Calculations on the gas-phase abstraction reaction of AlF3 with CH3 to give AlF2 and CH3F with transition-state theory with Eckart tunneling on PW6B95-D3(BJ)//ωB97X-D3(BJ) yield a decadic logarithm of the reaction rate constant in cm³ per molecule per second at 100 °C in the high-pressure limit of -37.2, a decadic logarithm of the reaction rate constant in cm³ per molecule per second at 200 °C in the high-pressure limit of -31.9, a decadic logarithm of the reaction rate constant in cm³ per molecule per second at 300 °C in the high-pressure limit of -28.4 and a decadic logarithm of the reaction rate constant in cm³ per molecule per second at 400 °C in the high-pressure limit of -26.0.